MACE-MPA-0 (machine-learned potential) gives Ag4Pb2SiGeS8 in #5 a volume of 25.1 Å³/atom.